Computed values

When the vapor-phase conversion of IrH2F4 and AlH3 into IrH3F3 and AlH2F by exchange of ligands is calculated with ωB97X-D3(BJ) (remark: a species has a lower, rearranged form; a species is a high-lying quartet, not what would really form), the new Ir–H bond length in the first product is 1.58 angstrom, the MBO of the newly formed Ir–H bond in product 1 is 0.85 and the charge on Ir in the first product from Hirshfeld population analysis is 0.54 e.